r2SCAN meta-GGA run on Mg2PtZn3 in R-3m, (01-12) surface, terminated by half a plane of Zn over Mg finished: work function = 4.0 eV
r2SCAN+rVV10 with HSE06 band edges run on Sc2GeSe4 in Fd-3m, As replacing Ge, in the growth that favours it most (remark: further charges may be stable) finished: formation energy with Fermi level at valence band top (charge +1) = 0.47 eV, formation energy with Fermi level at valence band top (charge 0) = 0.81 eV, formation energy with Fermi level at valence band top (charge -1) = 1.05 eV